First-principles data

## the intermediate in the aqueous oxidation of the Si-H bond of Si(SiH3)(OH)2-H (a cluster model of silicon) by H2O2, 3 further explicit waters, etchant at 1 mol/L, multistep oxidation; at this point: adduct
B3LYP-D4/C-PCM results
Si-H distance (bond to the leaving group): 1.503 Å

## regular Ga-O bond near the interface of amorphous SiO2 on β-Ga2O3(-201), 0.0 Å into the β-Ga2O3 from interface 1, total charge 0, reaction: Ga-O + H2 → Ga-H + H-O
r2SCAN + harmonic transition-state theory results
remark: one path at one site in one model; the bonds that change differ from those named; only H's modes are counted, with one too many at the saddle; no tunnelling; not checked against measurements
kinetic isotope effect on the reverse rate, hydrogen over deuterium (at 125 °C): 1.8
kinetic isotope effect on the reverse rate, hydrogen over deuterium (at 400 °C): 1.3

## one adsorbed W atom on a (110)-oriented Mo substrate compressed by 1.5% along both in-plane directions
transition-state theory on PBEsol with r2SCAN+rVV10's prefactor results
remark: not checked against measurements
rate per path of hopping in the easiest direction (25 °C): 2.2 s⁻¹
rate per path of hopping in the easiest direction (100 °C): 530 s⁻¹
rate per path of hopping in the easiest direction (250 °C): 280000 s⁻¹
rate per path of hopping in the easiest direction (400 °C): 8.9e+06 s⁻¹

## hydrolysis of the Ga–As bond in the GaAs cluster model Ga(OH)2(H2O)-AsH2 by H2O in aqueous solution, 4 extra explicit H2O, pure water, hydrolysis reaction
ωB97M-V/C-PCM//B3LYP-D4 results
remark: this method missed its lab check; in ωB97M-V/SMD it lies below a neighboring minimum, so is no barrier from that side; includes the metal's uptake of water; the metal may hold too few waters
Gibbs energy of the second transition state relative to the separated reactants (Ga-As breaks, 25 °C): 28.5 kJ/mol

## bare Ru(0001) surface, C atom (in CH3Zn; bonded to 3 H and Zn) of reacted ZnMe2 (split into CH3Zn (on Ru) and CH3 (on Ru)), coverage 0.99 × 10¹⁴ cm⁻²
PBEsol ΔSCF on r2SCAN+rVV10 geometries results
remark: not checked against measurements; other products may be lower; a charge-transfer final state, so the main line may lie higher
core-level C 1s binding-energy shift (relative to C bonded to 3 H and Zn in gaseous ZnMe2, after adding the adsorbate-free surface's work function): -1.60 eV

## low-density a-InGaZnO4 model with ρ = 5.53 g·cm⁻³, metal atom (of those within 4 Å) whose 1s level changes most at an O vacancy (charge +2)
r2SCAN results
remark: such values missed their lab check; a learned potential made the glass; some sites include a lasting rearrangement of the glass
size of the quadrupole coupling C_Q of ⁶⁷Zn (mean over 8 sites where that is Zn): 43.3 MHz
size of the quadrupole coupling C_Q of ⁶⁷Zn (lowest of 8 sites where that is Zn): 23.4 MHz
size of the quadrupole coupling C_Q of ⁶⁷Zn (highest of 8 sites where that is Zn): 53.8 MHz
scatter (1σ) of the size of the quadrupole coupling C_Q of ⁶⁷Zn (over 8 sites where that is Zn): 10.4 MHz
size of the quadrupole coupling C_Q of ⁷¹Ga (mean over 10 sites where that is Ga): 33.7 MHz
size of the quadrupole coupling C_Q of ⁷¹Ga (lowest of 10 sites where that is Ga): 9.7 MHz

## epsilon-Cu3Sn [Pmmn], averaged over crystal orientations, single-crystalline, specularity p = 0, a axis shorter than b
RPBE + a Boltzmann size-effect model results
remark: not checked against measurements; its bulk resistivity comes from a calculation that missed its lab check
thin-film resistivity at 295 K (5 nm thick): 17.0 μΩ cm
thin-film resistivity at 295 K (10 nm thick): 12.4 μΩ cm
thin-film resistivity at 295 K (20 nm thick): 9.88 μΩ cm
thin-film resistivity at 295 K (50 nm thick): 8.33 μΩ cm

## bare α-Al2O3(0001), Zr atom (in C6H18N3Zr; bonded to 3 N, and to 3 O of the surface) of reacted ZrCp(NMe2)3 (split into C6H18N3Zr (on Al and O) and C5H5 (on Al)), coverage 0.73 per nm²
PBEsol ΔSCF on r2SCAN+rVV10 geometries results
remark: not checked against measurements; other products may be lower; less sure, as electrons probably drifted into a level that the hole pulls down; less sure for a transition metal in a compound
core-level Zr 3d5/2 binding-energy shift (relative to Zr bonded to 3 N and 5 C in gaseous ZrCp(NMe2)3): 1.33 eV

## zinc-blende gallium arsenide [F-43m], Ru incorporated on the Ga sublattice, atoms exchanged with reservoirs of the pure elements
HSE06 results
remark: a hybrid suits this metal reservoir poorly; not checked against measurements
formation energy with Fermi level in mid gap: 2.09 eV
most stable charge with Fermi level in mid gap: 0.00 e
formation energy with Fermi level at valence band top (charge +1): 1.50 eV
formation energy with Fermi level at valence band top (charge 0): 2.09 eV

## the second intermediate in the aqueous cleavage of the P-O bond of PH(O)(OCH2CH3)-OCH2CH3 by acid hydrolysis with H3O⁺, 3 further explicit waters, etchant at 1 mol/L, associative path; at this point: adduct
B3LYP-D4/C-PCM results
P-O distance (bond to the leaving group): 1.784 Å

## zinc-blende aluminum phosphide [F-43m], Sb incorporated on the P sublattice, neutral point defects, number density 1·10²⁰ cm⁻³
r2SCAN + T-matrix and Boltzmann transport results
remark: this method missed its lab check
lattice thermal conductivity at 300 K (with only the defect's mass change): 47.0 W/(m K)
lattice thermal conductivity at 300 K (with only the defect's force-constant change): 87.4 W/(m K)

## Ga-Zn-O in the amorphous phase (Ga:Zn at. ratio 1:5), O atom (bonded to 2 Ga and 1 Zn; 3.69 Å from the defect) at an O vacancy holding two H (charge +2; as one H on metal and a hydroxyl; the missing O was bonded to 4 Zn; nearest metals Zn at 2.1 Å, Zn at 2.2 Å, Zn at 2.3 Å, Zn at 2.8 Å and Zn at 3.7 Å)
r2SCAN results
remark: not checked against measurements; a learned potential made the glass; without the cell's charged background, about 0.2 eV higher per unit of positive charge; with the core hole its sign may differ
initial-state O 1s binding-energy shift (relative to its element's mean in the defect-free film): 0.27 eV
initial-state O 1s binding-energy shift (relative to the same atom without the defect): 0.05 eV